Simulation summary

r2SCAN run on Bi2CuO6 (space group I4/m) finished: shear modulus = 19 GPa, Young's modulus = 52 GPa
r2SCAN run on MgBe₂(PO₄)₂ (space group C2/c) finished: net moment = 0.0 μB per atom
r²SCAN+rVV10 run on Rb2GdScO4 (space group P2/c) finished: shear modulus = 56 GPa, Young's modulus = 142 GPa
r2SCAN run on GaAl(BO₃)₂ (space group R3̄) (remark: without LO-TO splitting) finished: top optical phonon = 1263 cm⁻¹
r²SCAN+rVV10 run on Ho₃PON₄ (space group I4/mcm) finished: energy of formation = -2.2 eV per atom
r2SCAN run on ZnIr2S4 (space group Pnma) finished: volume = 17 Å³ per atom
r2SCAN run on NiCoRh₄O₈ (space group F4̄3m) finished: volume = 11 Å³ per atom
r2SCAN run on (0 0 1) Ba₄Ti₄Ge₅O₂₂ surface (space group C2/m) finished: surface energy = 1.1 J/m²
r2SCAN run on TaCu₃Po₃Se (space group R3m) finished: electronic permittivity by r2SCAN = 9.07
r2SCAN run on RuIr₂ (space group P3̄m1) finished: energy of formation = 0.0 eV per atom
r2SCAN run on Sc₃ZrN (space group R3̄m) finished: density = 4.15 g/cm³, energy above competing phases = 42 meV/atom, cohesive energy = 5.36 eV/atom, states at Fermi level = 0.52 per eV per atom
r2SCAN run on Rh₂(TeO₃)₃ (space group P6₃/m) finished: shear modulus = 24 GPa, Young's modulus = 62 GPa
r²SCAN+rVV10 run on BaCu2TiS4 (space group Ama2) finished: energy of formation = -1.4 eV per atom
r²SCAN+rVV10 run on PbLu₄Se₃ (space group Pm3̄m) finished: density = 9.99 g/cm³, energy above competing phases = 62 meV/atom, cohesive energy = 5.21 eV/atom, states at Fermi level = 0.32 per eV per atom
r2SCAN run on Ca₃Pd₁₅Bi₂ (space group P4/mmm) finished: density = 10.34 g/cm³, energy above competing phases = 36 meV/atom, cohesive energy = 4.03 eV/atom, states at Fermi level = 0.52 per eV per atom
r²SCAN+rVV10 run on CsBa₂BiI₂ (space group P3̄m1) finished: volume = 49 Å³ per atom